crystal  system  method  remark  nuclear quadrupole coupling constant of ⁵⁵Mn [MHz]  asymmetry of the EFG tensor
GaN (gallium nitride)  manganese-lithium pair ($\mathrm{Mn_{Ga}}$–$\mathrm{Li_{i}}$), charge 0, spin 5/2, about Cs symmetry, nucleus: Mn with 4 N at 1.99 to 2.15 Å and 1 Li at 2.31 Å, part of the defect and with the most spin  HSE  not checked against measurements  -43.5  0.49